First-principles data

When the (110) facet of Mg2Sc2MnS6 (magnesium scandium manganese sulfide) (C2/m) (15.7 Å thick) is calculated with HSE, the electron affinity is 3.61 eV.

We ran r2SCAN+rVV10 on an atomically thin sheet of MnPt2Se6 (manganese platinum selenide) and found that its electron affinity is 4.92 eV.